We ran HSE06 on r²SCAN geometries on an O atom (bonded to 2 In and 2 Ga; 3.19 Å from the defect) at interstitial H (charge +1; as a hydroxyl; nearest metals In at 2.3 Å, Ga at 2.4 Å, In at 2.5 Å, Ga at 2.6 Å and Ga at 2.9 Å) in amorphous-phase InGaZnO$_{4}$ (remark: such values missed their lab check; a learned potential made the glass) and found that its ¹⁷O C_Q is -1.36 MHz.